Simulation summary

According to r²SCAN, Ca₅Ac₂ (I4/mmm) has an average volume per atom of 44.1 Å^3/atom.
According to r²SCAN+rVV10, MgGaAlSe₄ (I4̄) has a crystallographic density Dx of 4.13 g cm⁻³, a formation energy ΔEcp relative to the most competing phases of 1 meV per atom and an atomisation energy per atom of 3.81 eV/atom.